At the transition-state theory on ωB97M-V//r2SCAN+rVV10 level, the reaction [C5HF6O2]* + HfCl4 → Cl* + [C5HF6O2]HfCl3* at a full inhibitor layer of hexafluoroacetylacetone (enol) (bound by Hhfac + OH* → C5HO2F6* + H2O; 2.5 per nm²), less one molecule per cell, on amorphous HfO2 surface with an OH density of 6.7 nm⁻² (1.19 nm² cell, gas at 10 Pa) (remark: not checked against measurements; a lower path may exist; from a constrained structure, not a true saddle; in the adsorbed product the ligand only bridges to the surface; one patch of a glass that a learned potential made; the product can fall back, so it assumes a further step that takes 1 s; the reference layer relaxed to a lower form; the top may be a constrained point on the way into the layer; the top of the way in, as none of the reaction's own was located; with estimated vibrations) shows a log10 of the net rate per site in s⁻¹, ignoring competing reactions (150 °C) of -9.7, a log10 of the net rate per site in s⁻¹, ignoring competing reactions (250 °C) of -7.9 and a log10 of the net rate per site in s⁻¹, ignoring competing reactions (350 °C) of -6.7.